DFT results

Calculations on tetragonal GeNiSr in P4/nmm with PBEsol+DMFT yield a maximum PM-phase persistent d-shell moment of 0.093 μB, a largest instantaneous d-electron local moment of 0.977 μB and a mass enhancement factor of 1.195.
Calculations on tetragonal MoPdZr2 in P4/mmm with r2SCAN meta-GGA yield a DOS near E_F (about ±0.2 eV) of 0.612 states/eV per atom and a mean Fermi speed of 4.007 10⁵ m/s.
With r2SCAN+rVV10, we obtain for trigonal Cd2PbSeTe2 in P3m1 a calculated band gap of 0.00 eV.
Calculations on hexagonal Co3GdPt2 in P6/mmm with HISS yield a calculated band gap of 0.00 eV.
With optB86b-vdW, we obtain for rhombohedral BGa4Sb5 in R3m (lattice fixed to that of Al4BSb5) a DOS near E_F (about ±0.2 eV) of 0.040 states/eV per atom.
With r2SCAN meta-GGA, we obtain for orthorhombic Cd3STe3Zn in Pmm2 (-2% axial strain in the [001] direction) a calculated direct gap E_g,dir of 0.934 eV.
Calculations on trigonal CNTa2 in P3m1 with HSE06 hybrid DFT yield a volume of 13.4 Å^3/atom.
Calculations on cubic K2NbO6Sn in Fm-3m with r2SCAN meta-GGA (remark: doubtful: two programs disagree under PBEsol) yield a mean distance between the tin site and the 6 closest atoms of 2.062 Å.
Calculations on orthorhombic CsKS2 in Imm2 with r2SCAN+D3(BJ) yield a calculated direct gap E_g,dir of 2.268 eV.
With HSE06+BSE, we obtain for monoclinic Cl2La2O6SSe in Pm (remark: doubtful) an E_B of the lowest-lying direct exciton of 1.279 eV, an optical gap (lowest bright exciton) of 4.485 eV and a RI at 589 nm (incl. excitons) of 1.806.
Calculations on orthorhombic Mo6Ta2TiZr in Amm2 (ε_biax = -1.5% in the (001) plane, all other strains zero) with OFR2 yield a calculated band gap of 0.00 eV.
Calculations on AgBa2Br5 in C2/c with PET-OMat-S (machine-learned potential) (remark: without LO-TO splitting) yield a highest-frequency Γ mode without LO–TO splitting of 125 1/cm.
With DFT (PBEsol), we obtain for orthorhombic KRbSe in Pnma an incompressibility of 18 GPa.
Calculations on cubic K2O6TeTi in Fm-3m (lattice fixed to that of K2HfTeO6) with r2SCAN+D3(BJ) yield a calculated direct gap E_g,dir of 1.479 eV.
With HSEsol+SOC, we obtain for Pb2CGe in P3m1 a DOS near E_F (about ±0.4 eV) of 0.174 states/eV per atom.
Calculations on Mg2MnHf3Ir6 in Immm with DFT (PBEsol) yield a lowest optical phonon frequency at Γ (imaginary shown as negative) of 72.33 1/cm.